{"compound": "Pt₂Al₃", "space_group": "No. 164", "system": "off-stoichiometric, +0.2 at.% Al", "method": "r2SCAN + dilute-defect thermodynamics", "remark": "this method missed its lab check on diffusion in compounds; a lower path may exist", "Arrhenius activation energy of D⊥c for the Al antisite-vacancy pair at 300 °C, including defect formation and migration [eV]": 2.79, "Q_eff for basal-plane diffusion via divacancies at 300 °C, E_f + Em [eV]": 4.20}